According to HSE06, Nb on Ga's site in zinc-blende GaP (F-43m) (charge +1, spin 1/2, about D2d symmetry, nucleus: Ga with 4 P at 2.36 Å, 7.72 Å from the atom with the most spin, mean of 8 alike) (remark: the isotropic part lacks core polarization) has a ⁶⁹Ga A-tensor eigenvalue of least magnitude of 2.88 MHz, a middle principal value of A(⁶⁹Ga) by magnitude of 2.91 MHz and a largest-magnitude principal value of the ⁶⁹Ga hyperfine tensor of 3.51 MHz.
At the HSE06 level, the hafnium-iron pair (HfGa–FeGa) in beta-Ga<sub>2</sub>O<sub>3</sub> (charge +1, spin 5/2, on the Ga site with 6 O at a mean 2.00 Å and the Ga site with 6 O at a mean 2.00 Å, about C1 symmetry, nucleus: Ga with 4 O at 1.83 to 1.86 Å, 3.29 Å from the atom with the most spin) (remark: the isotropic part lacks core polarization) shows a ⁶⁹Ga A-tensor eigenvalue of least magnitude of 4.22 MHz, a middle principal value of A(⁶⁹Ga) by magnitude of 4.81 MHz and a largest-magnitude principal value of the ⁶⁹Ga hyperfine tensor of 7.01 MHz.
According to HSE06, Li on Ga's site next to Mn on Ga's site in wurtzite GaN (P63mc) (charge -2, spin 2, about Cs symmetry, nucleus: Ga with 4 N at 1.93 to 1.96 Å, 3.23 Å from the atom with the most spin, mean of 2 alike) (remark: the isotropic part lacks core polarization) has a ⁶⁹Ga A-tensor eigenvalue of least magnitude of 11.3 MHz, a middle principal value of A(⁶⁹Ga) by magnitude of 12.1 MHz and a largest-magnitude principal value of the ⁶⁹Ga hyperfine tensor of 13.9 MHz.
According to HSE06, Si on Ga's site next to interstitial H in zinc-blende GaAs (F-43m) (charge +1, spin 1/2, about C3v symmetry, nucleus: Ga with 4 As at 2.44 to 2.46 Å, 6.8 Å from the atom with the most spin, mean of 3 alike) (remark: this charge is never the stable one; the isotropic part lacks core polarization) has a ⁶⁹Ga A-tensor eigenvalue of least magnitude of 24.7 MHz, a middle principal value of A(⁶⁹Ga) by magnitude of 25.3 MHz and a largest-magnitude principal value of the ⁶⁹Ga hyperfine tensor of 30.0 MHz.
At the HSE06 level, the vacancy-gallium pair (VGe–GaGe) in diamond-cubic Ge (at the measured lattice, charge -2, spin 1/2, about Cs symmetry, nucleus: Ga with 3 Ge at 2.43 Å, part of the defect, 3.73 Å from the atom with the most spin) (remark: probably depends on the cell's size; sensitive to the k-mesh; the isotropic part lacks core polarization) shows a ⁶⁹Ga A-tensor eigenvalue of least magnitude of -9.59 MHz, a middle principal value of A(⁶⁹Ga) by magnitude of -14.0 MHz and a largest-magnitude principal value of the ⁶⁹Ga hyperfine tensor of -18.4 MHz.
According to HSE06, the gallium-gold pair (GaSi–AuSi) in c-Si (charge +1, spin 1/2, about Cs symmetry, nucleus: Ga with 3 Si at 2.39 to 2.40 Å and 1 Au at 2.64 Å, part of the defect, 4.08 Å from the atom with the most spin) (remark: the isotropic part lacks core polarization) has a ⁶⁹Ga A-tensor eigenvalue of least magnitude of -17.6 MHz, a middle principal value of A(⁶⁹Ga) by magnitude of -33.5 MHz and a largest-magnitude principal value of the ⁶⁹Ga hyperfine tensor of -36.6 MHz.
At the HSE06 level, the lithium-aluminum pair (LiZn–AlZn) in InGaZnO<sub>4</sub> (#10) (Ga and Zn ordered in rows, charge +1, spin 1/2, about C1 symmetry, nucleus: Ga with 5 O at 1.87 to 2.12 Å, 1.92 Å from the atom with the most spin) (remark: the isotropic part lacks core polarization) shows a ⁶⁹Ga A-tensor eigenvalue of least magnitude of -80.3 MHz, a middle principal value of A(⁶⁹Ga) by magnitude of -81.8 MHz and a largest-magnitude principal value of the ⁶⁹Ga hyperfine tensor of -84.8 MHz.
At the HSE06 level, the hydrogen-gallium pair (H<sub>i</sub>–Ga<sub>Si</sub>) in zinc-blende SiGe (an ordered alloy, charge -1, spin 1/2, about Cs symmetry, nucleus: Ga with 4 Ge at 2.40 to 2.41 Å, part of the defect, 4.36 Å from the atom with the most spin) (remark: this charge is never the stable one; probably depends on the cell's size; the isotropic part lacks core polarization) shows a ⁶⁹Ga A-tensor eigenvalue of least magnitude of -4.57 MHz, a middle principal value of A(⁶⁹Ga) by magnitude of -5.61 MHz and a largest-magnitude principal value of the ⁶⁹Ga hyperfine tensor of -6.71 MHz.